Calculated properties

TaW$_4$MoAs$_6$ (#156) by PET-MAD-S 1.6 (machine-learned potential) → lowest optical phonon at the zone centre (negative if imaginary) 11.09 cm⁻¹